First-principles data

hexagonal Ta2Ti (P63/mmc, no. 194)
functional: EAM (force field)
remark: doubtful: the cell and its end members may not have kept one structure
mixing enthalpy (reference states: Ti and Ta, both in space group P6/mmm): 112.2 meV atom⁻¹